{"compound": "GeBiSb3Te7", "space_group": "P3m1", "system": "-1.6% uniaxial deformation along [1-100]", "method": "rev-vdW-DF2", "total energy per atom referenced to zero strain [meV/atom]": 1.526, "uniaxial stress (tension positive) [GPa]": -0.902}
{"compound": "ordered Mg0.25Zn0.75O", "space_group": "I-42m", "system": "(001) plane strained biaxially by -1.2%", "method": "AM05", "total energy per atom referenced to zero strain [meV/atom]": 0.963, "average of the two in-plane principal stresses (tension taken as positive) [GPa]": -1.079}
{"compound": "InGa6AlN8", "space_group": "Pm", "system": "(010) plane strained biaxially by +0.5%", "method": "GFN1-xTB (tight binding)", "total energy per atom referenced to zero strain [meV/atom]": 0.387, "average of the two in-plane principal stresses (tension taken as positive) [GPa]": 0.929}
{"compound": "Ga6AlN7", "space_group": "C2/m", "system": "(100) plane strained biaxially by +1%", "method": "DFT (PBE)", "total energy per atom referenced to zero strain [meV/atom]": 2.100, "average of the two in-plane principal stresses (tension taken as positive) [GPa]": 3.448}
{"compound": "Pt2NiCuAl5", "space_group": "P3m1", "system": "+1.5% uniaxial deformation along [0001]", "method": "PET-MAD-S 1.6 (machine-learned potential)", "total energy per atom referenced to zero strain [meV/atom]": 1.064, "uniaxial stress (tension positive) [GPa]": 1.415}
{"compound": "Sn3PtSe8", "space_group": "P-3m1", "system": "(0001) plane strained biaxially by -0.8%", "method": "rev-vdW-DF2", "total energy per atom referenced to zero strain [meV/atom]": 1.184, "average of the two in-plane principal stresses (tension taken as positive) [GPa]": -0.967}
{"compound": "SnSi4C5", "space_group": "P3m1", "system": "-3.6% biaxial strain in the (0001) plane", "method": "GFN1-xTB (tight binding)", "total energy per atom referenced to zero strain [meV/atom]": 50.14, "average of the two in-plane principal stresses (tension taken as positive) [GPa]": -20.20}
{"compound": "BaSrHf2O6", "space_group": "P4/mmm", "system": "+2.4% strain along [110], no Poisson relaxation", "method": "DFT (PBEsol)", "total energy per atom referenced to zero strain [meV/atom]": 7.137, "uniaxial stress (tension positive) [GPa]": 7.447}